| Crystal | Symmetry | Case | Theory | Average outward displacement of the defect's nearest neighbors [angstrom] | Largest displacement of a host atom [angstrom] |
|---|---|---|---|---|---|
| tetragonal P3SeY4 | I4/mmm | neutral V_P (site 1 of 2), 32-site supercell | r2SCAN | 0.060 | 0.079 |